Computed values

t-phase (P42/nmc) Hf₀.₅Zr₀.₅O₂(100) capacitor with shorted top and bottom Ir(110) electrodes, 8 cation planes thick, ordered alloy, clamped to the polar phase's lattice, pseudocubic indices, fourfold axis in the plane along the polar phase's long axis, fcc Ir strained to fit the film, abrupt single-domain model, at the wider of its two interfaces | r2SCAN+rVV10 (remark: not checked against measurements; the film reconstructed here) | Hf(film)–Ir(electrode) contacts per unit interface area 7.6 per nm² | min. contact length (film Hf to electrode Ir) 2.86 Å | average Hf(film)–Ir(electrode) contact distance 3.19 Å